{"formula": "ThCr2B6", "sg": "Immm", "case": "-3% uniaxial strain along [001]", "xc": "PBEsol", "density of states within about 0.2 eV of the Fermi level [states/eV per atom]": 0.350, "energy relative to the unstrained cell [meV/atom]": 14.29, "uniaxial stress, positive in tension [GPa]": -16.68}
{"formula": "CdIn2GeO6", "sg": "P-6m2", "xc": "AM05", "density of states within about 0.2 eV of the Fermi level [states/eV per atom]": 0.079}